1. cyclo[C(C(CH)(CH3))CHCHC(CH3)(O)CHCH]* + O* → cyclo[C(C(CH)(CH3))CCHC(CH3)(O)CHCH]* + OH* on Ru(10-11): rev-vdW-DF2 (remark: not checked against measurements) surface reaction energy ΔE, each adsorbate in its own cell 0.09 eV
2. a-SiO2 slab with 4.1 surface OH per nm², reaction Mo(cht)(CO)3 → Mo(cht)(CO)2* + CO (Mo(cht)(CO)3 = tricarbonyl(cycloheptatriene)molybdenum) at a full inhibitor layer of acetic acid (bound by AcOH + OH* → C2H3O2* + H2O; 3.4 per nm²), less one molecule per cell,, 1.45 nm² cell: r²SCAN+rVV10 (remark: not checked against measurements; one patch of a glass that a learned potential made; the slab has a lower form) energy of the separated products relative to the separated reactants 1.13 eV
3. the reaction AlH3* + CuI* → AlH3I* + Cu* on Al-terminated θ-CuAl2(001): r²SCAN+rVV10//rev-vdW-DF2 (remark: this method puts whole depositions too far uphill; the surface itself rearranges) surface reaction energy ΔE, each adsorbate in its own cell -0.09 eV
4. amorphous HfO2 with 6.7 F per nm², etch step *HfF4 + HF(g) → *HfF4-F + H (on 1 O) (HF splitting its H-F bond), at a site where one Hf atom starts bonded to O at 1.96, O at 2.03, O at 2.03, F at 2.16, F at 2.18, F at 2.25, F at 2.43 Å, 1.19 nm² cell: ωB97M-V//r²SCAN+rVV10 (remark: not checked against measurements; one patch of a glass that a learned potential made; one site of one small amorphous model; other bonds change too; the product isn't quite the equation's; the surface is metastable, as it has a lower form) reaction energy from the separated reactants to the product -0.96 eV
5. clean (111) surface of copper, reaction HfCpCl3 → HfCl3* + C5H5* (HfCpCl3 = trichloro(cyclopentadienyl)hafnium) at a full inhibitor layer of aniline (bound by aniline → C6H6N* + ½ H2; 5.4 per nm²), less one molecule per cell,, 1.48 nm² cell: rev-vdW-DF2//r²SCAN+rVV10 (remark: not checked against measurements) reaction energy with the products still adsorbed, referenced to the separated reactants 1.75 eV
6. the reaction HCl* → Cl* + H* on Mo(110) precovered with 5.3 Cl per nm², 1.12 nm² cell: rev-vdW-DF2 (remark: not checked against measurements; an adsorbed state may be short-lived; the layer rearranges into a higher form than its reference, and a lower one may exist) surface reaction energy ΔE, each adsorbate in its own cell -1.90 eV
7. the reaction CH3CH(CH3)N* → CH3C(CH3)N* + H* on Ni(111): r²SCAN+rVV10//rev-vdW-DF2 (remark: not checked against measurements) surface reaction energy ΔE, each adsorbate in its own cell -0.18 eV
8. Co(CH2CHCH2)* + H* → Co* + CH3CHCH2* on Co(0001): r²SCAN+rVV10//rev-vdW-DF2 (remark: this method puts whole depositions too far uphill) surface reaction energy ΔE, each adsorbate in its own cell 0.15 eV